- MoH(EtCp)2 adsorbed on Mo(110): rev-vdW-DF2 shortest bond from adsorbate Mo to surface Mo 2.65 angstrom, d(C_ads–Mo_surf), shortest 2.17 angstrom, d(H_ads–Mo_surf), shortest 1.89 angstrom, longest carbon-carbon bond length in the adsorbate 1.53 angstrom, max. Mo-C bond length (adsorbate) 2.43 angstrom, internal C-H bond length of the adsorbate 1.14 angstrom